First-principles data

crystal, symmetry, system, method, result
GeS2, Pnnm, fixed PbS2 cell, DFT-HSE06, mean NN distance 2.377 Å; mean Ge-site bond distance (CN = 6) 2.988 Å
VPtGe, P21/m, "(100)-plane biaxial strain: +4.5%, cell clamped out of plane", DFT-r2SCAN, mean NN distance 2.646 Å; shortest bond length from V to its first coordination sphere 2.672 Å; longest V bond length in the first coordination shell 3.077 Å
Ti3TaNb2W3Al3, Imm2, "(001)-plane biaxial strain: +2%, cell clamped out of plane", DFT-r2SCAN, mean NN distance 2.805 Å; shortest bond length from Ta to its first coordination sphere 2.804 Å; longest Ta bond length in the first coordination shell 2.810 Å
TaNbMo6, P4/mmm, "+2% biaxial strain in the (100) plane, other dimensions held", DFT-r2SCAN, mean NN distance 2.775 Å; shortest bond length from Nb to its first coordination sphere 2.776 Å; longest Nb bond length in the first coordination shell 2.809 Å
VMo, Cmm2, on the lattice of NbMo, DFT-r2SCAN, mean NN distance 2.756 Å; first-shell ⟨d⟩ at the V site 2.919 Å
chalcopyrite CdSnP2, I-42d, +2.25% shear strain between [001] and [100], DFT-HSE06, mean NN distance 2.530 Å; shortest bond length from Cd to its first coordination sphere 2.576 Å; longest Cd bond length in the first coordination shell 2.587 Å
CdZnGe2Sb4, I-4, on the lattice of CdZnSn2Sb4, DFT-r2SCAN, mean NN distance 2.764 Å; mean Ge-site bond distance (CN = 4) 2.750 Å
hexagonal PdTe, -, "(0001)-plane biaxial strain: +1%, cell clamped out of plane", DFT-r2SCAN, mean NN distance 2.830 Å; shortest bond length from Pd to its first coordination sphere 2.830 Å; longest Pd bond length in the first coordination shell 2.868 Å